First-principles data

AuFe4Ta (F-43m, No. 216) / r²SCAN (remark: doubtful) / lowest optical phonon at the zone centre (negative if imaginary): 111.1 cm⁻¹